Computed values

At the r2SCAN+rVV10 level, a neutral Mo vacancy (next to 12 Fe, 3 Mo and 1 Sc) in ScMo3Fe8 in P3m1 (36-atom cell, from the pure elements) (remark: doubtful) shows a formation enthalpy of 3.44 eV.

At the hybrid DFT (HSE06) level, the (100) surface of Zr5Ru in C2/m (20.5 Å film) (remark: doubtful: it includes the strain energy of another functional's geometry) shows a surface energy per unit area of 1.62 J/m².

According to r2SCAN+rVV10, manganese-site silver (12-fold site) in antiperovskite tetramanganese nitride (substituted fraction x = 1/32) has a substitutional energy of -0.54 eV.

At the optB86b-vdW level, PtRh₂Ru in I4/mmm (remark: doubtful: it includes the strain energy of another functional's geometry) shows a ΔHf of -0.01 eV/atom.

At the DFT (r2SCAN) level, a neutral vacant germanium site in GaCu₂CaGe in Imm2 (25 atoms per supercell, pure elements as reference) shows a formation enthalpy of 1.64 eV.

At the hybrid DFT (HSE06) level, a thin (10-10)-oriented layer of rubidium oxide (Rb₂O) (with a thickness of about 14 Å) shows a calculated band-gap energy of 0.88 eV.

According to DFT (LDA), a (100)-oriented Tl₂MgSiTe₄ surface in I-42m (16.7 Å thick film) (remark: doubtful: it includes the strain energy of another functional's geometry) has a surface energy per unit area of 0.26 J/m².

At the hybrid DFT (HSE06) level, a neutral vacant sulfur site (next to 1 Ni and 2 Ta) in a sheet of Ta₂NiS₆ (27-atom host supercell) shows an average DOS within approximately ±0.4 eV of the Fermi level of 0.128 states/eV per atom.

According to LAK, a neutral vacant tin site (next to 1 S and 5 Se) in a sheet of Sn₃S₂Se₄ (27 atoms per supercell, pure elements as reference) (remark: doubtful: it includes the strain energy of another functional's geometry) has a formation enthalpy of 2.84 eV.

At the HISS level, a (110)-oriented Zn₄TaZr₅ surface in P4/mmm (9.4 Å thick film) shows an average DOS within approximately ±0.2 eV of the Fermi level of 0.653 states/eV per atom.

According to DFT-PBEsol, a (001)-oriented AgYS₂ surface in P-42₁m (16.3 Å thick film) has an IP of 5.34 eV.

According to HISS, a (110)-oriented Bi₂MnMgS₄Br₂ surface in C2/m (11.1 Å thick film) (remark: not the ground state) has a total magnetic moment per atom of 0.50 μ_B/atom.

According to HLE17, a two-dimensional crystal of Zr₂HfS₆ in P-31m (1-layer slab) has an IP of 8.12 eV.

At the hybrid DFT (HSE06) level, calcium-site scandium in RuCa₂H₆ in Fm-3m (substituted fraction x = 1/8) shows a calculated largest energy gap near the Fermi level of 3.634 eV and a calculated energy gap between occupied and unoccupied states of 0.000 eV.

At the MS0 level, SnHf₂Ca₃N₆ in C2/m shows an effective mass of electrons of 0.41 mₑ.

According to hybrid DFT (HSE06), a (100)-oriented Na₂FrAsS₄ surface in I-42m (3.6 Å thick film) has a ⟨dNN⟩ of 2.490 Å, an extent of the slab's atomic coordinates along the surface normal of 2.486 Å and a shortest interatomic contact of 2.180 Å.

At the r2SCAN+rVV10 level, a (100)-oriented Ru₂CaGeAs surface in I4mm (8.4 Å thick film) shows a work function of 4.28 eV.

At the hybrid DFT (HSE06) level, a (100)-oriented CuTiGeSi surface in P4/nmm (7.2 Å thick film) shows a work function of 4.44 eV.

At the DFT-PBEsol level, a (100)-oriented In₈Sr surface in I4/mmm (4.9 Å thick film) shows a work function of 4.17 eV.

According to r2SCAN+rVV10, Ge₄TeSe₃ in Pm-3m has a ΔHf of -0.10 eV/atom.

At the hybrid DFT (HSE06) level, a (111)-oriented GaIn₈Pt₃ surface in Pm-3m (11.1 Å thick film) (remark: doubtful: it includes the strain energy of another functional's geometry) shows a surface energy per unit area of 0.77 J/m².

According to HSE06+D3(BJ), In substituting for Te (site 3 of 3) in monoclinic GaTe in C2/m (1 in 18) has a calculated energy gap between occupied and unoccupied states of 0.000 eV.

At the DFT (r2SCAN) level, Al substituting for Sn in SnGe2 in I41/amd (1 in 10) shows a substitutional energy of -0.02 eV.

According to DFT (LDA), the (110) surface of Ti2Fe in I4/mmm (12.5 Å film) has an average DOS within approximately ±0.2 eV of the Fermi level of 0.969 states/eV per atom.

At the DFT (r2SCAN) level, VCa₅O₆ in C2/m (remark: not the ground state) shows a largest single-site spin moment (m_max) of 2.408 μ_B.

According to DFT (r2SCAN), Ga substituting for Sn (next to 4 Si) in SiSn in Cm (12.5% Ga) has a cell parameter a of 14.19 Å, a b-axis lattice constant of 4.119 Å, a length of lattice vector c of 7.287 Å, an average nearest-neighbor distance at the 4-coordinate dopant site of 2.483 Å and a relative change in mean atomic volume of -3.238 %.

According to hybrid DFT (HSE06), silver lanthanum tungstate (LaAgW₂O₈) in I-4 has a calculated band-gap energy of 4.77 eV.

According to WC, AgCuB₂C₈N₈ in F-43m (remark: doubtful: it includes the strain energy of another functional's geometry) has a ΔHf of 0.32 eV/atom.

According to HISS, a (010)-oriented CuAgGeSe₃ surface in Cc (12.1 Å thick film) has a calculated minimum direct band gap of 1.249 eV.

According to DFT (r2SCAN), a neutral vacant germanium site (site 1 of 3) in Sn₃Ge₅ in Pmm2 (32-atom host supercell) has an average DOS within approximately ±0.4 eV of the Fermi level of 0.233 states/eV per atom.

According to hybrid DFT (HSE06), Pt₆Ba₂BSb in R-3m has an average DOS within approximately ±0.4 eV of the Fermi level of 0.367 states/eV per atom.

At the rVV10 level, a two-dimensional crystal of GeTiTe₃ in R-3 (1-layer slab) shows a ΔHf of -0.23 eV/atom.